When an In atom (neighbours O at 1.99, 2.03, 2.07 and 2.14 Å; nearest metal Ga at 2.89 Å) in amorphous InGaZnO4 with a low mass density of 4.75 g cm⁻³ (melt-quench model no. 7, without defects) is calculated with r²SCAN (remark: not checked against measurements; a learned potential made the glass), the initial-state In 1s core-level shift (CLS) from the mean In binding energy in the defect-free film is 0.39 eV.